First-principles data

Q: What does HSE06 give for C2CaCu2 (space group #70) (lattice parameters set to CaRu2C2 values)?
A: The calculated band-gap energy is 0.00 eV.

Task: estimate the HSE06 result for ordered LiSn0.5Ge0.5Se1.5S0.5 (space group #8).
Answer: volume 24.1 Å3/atom

Task: estimate the PBEsol result for AgBrK2O (space group #123).
Answer: arithmetic mean of the Voigt and Reuss shear moduli 18.11 GPa, E_Hill 45.78 GPa, second-order elastic constant C11 48.51 GPa, second-order elastic constant C12 10.41 GPa and second-order elastic constant C13 16.82 GPa

Task: estimate the PBEsol result for AgCu4La (space group #216).
Answer: density of states within about 0.2 eV of the Fermi energy 0.509 states/eV per atom, arithmetic mean of the Voigt and Reuss shear moduli 38.12 GPa, E_Hill 102.8 GPa, second-order elastic constant C11 164.3 GPa, second-order elastic constant C12 87.00 GPa and second-order elastic constant C44 37.76 GPa

Q: What does SCAN give for ordered Ga0.2Al0.8P0.4As0.6 (space group #160)?
A: The calculated band-gap energy is 1.53 eV.

Q: What does MACE-MPA-0 (machine-learned potential) give for ordered In2Si0.5Ge1.5O7 (space group #166)?
A: The volume is 10.7 Å3/atom.

Task: estimate the r²SCAN result for YScO4 (space group Cm) (+1% biaxial strain in the (010) plane).
Answer: volume 11.8 Å3/atom

Task: estimate the SevenNet-0 (machine-learned potential) result for Al5Bi4In2P3 (space group #160).
Answer: second-order elastic constant C44 13.29 GPa, Voigt-Reuss-Hill Poisson ratio ν_VRH 0.351, longitudinal wave speed c_L in a polycrystal 3.476 km s⁻¹, v_t (polycrystal) 1.666 km s⁻¹ and Θ_D (elastic) 181.7 K

Q: What does r2SCAN+D3(BJ)-ATM give for S3Se3SiSn2 (space group #156)?
A: The volume is 23.3 Å3/atom.

Task: estimate the M06-SX result for GdMoN3 (space group #63).
Answer: maximum spin magnetic moment on a single atom 6.894 Bohr magnetons

Q: What does optPBE-vdW give for Br6InNa2Sc (space group #146) (remark: doubtful)?
A: The hole conductivity effective mass (directional harmonic mean) is 4.635 m_0.

Task: estimate the HSE06 result for Ca2IO6Tl (space group #146) (remark: doubtful).
Answer: hole conductivity effective mass (directional harmonic mean) 3.634 m_0

Q: What does r²SCAN give for Ge4NbV4 (space group #87)?
A: The volume is 15.3 Å3/atom.

Q: What does DD-PBE0 give for InO4ScZn (space group #74)?
A: The calculated band-gap energy is 4.71 eV.

Task: estimate the LDA result for hafnium silicate (space group #119).
Answer: calculated E_g (direct) 4.726 eV

Q: What does r²SCAN give for MgO3V (space group #63) (uniaxial [001] strain of -2%)?
A: The maximum spin magnetic moment on a single atom is 0.788 Bohr magnetons, the E_strain is 3.681 meV per atom and the uniaxial stress (tension positive) is -4.258 GPa.

Task: estimate the DD-RSH-CAM result for ordered Ga0.75Al0.25P0.5As0.5 (space group #42) (shear strain of +3.6% between the [010] and [001] directions).
Answer: calculated band-gap energy 1.82 eV

Task: estimate the PET-OMat-S (machine-learned potential) result for monoclinic Ga2S3 (space group Cc) (-1.5% uniaxial strain along [010]).
Answer: E_strain 0.790 meV per atom and uniaxial stress (tension positive) -0.747 GPa

Q: What does N12 give for inverse perovskite OSnSr3 (+2.4% (001) biaxial strain) (remark: without LO-TO splitting)?
A: The maximum zone-center phonon frequency (no LO-TO splitting) is 275 cm^-1.

Q: What does r2SCAN+rVV10 give for AgAu2CaZn2 (space group #164)?
A: The density of states within about 0.2 eV of the Fermi energy is 0.330 states/eV per atom.

Task: estimate the r²SCAN result for Fr2AsOF5 (space group I4mm).
Answer: electron effective mass 0.66 m_0

Task: estimate the HSE06 result for ordered CuGa0.5Al0.5O2 (space group #164).
Answer: calculated E_g (direct) 3.928 eV

Task: estimate the LDA+U result for BaFeO6SrTa (space group #216) (remark: not the ground state).
Answer: volume 12.5 Å3/atom

Q: What does MACE-MPA-0 (machine-learned potential) give for Al3As5In3Sb (space group #8)?
A: The arithmetic mean of the Voigt and Reuss shear moduli is 18.37 GPa, the E_Hill is 48.53 GPa, the largest normal-mode wavenumber at the simulation cell's Brillouin-zone center is 293.8 cm^-1, the mixing energy relative to In6SbAs5 and Al6SbAs5 in the Cm structure is 9.610 meV per atom, the Voigt-Reuss-Hill Poisson ratio ν_VRH is 0.321 and the empirical Vickers hardness estimate is 2.775 GPa.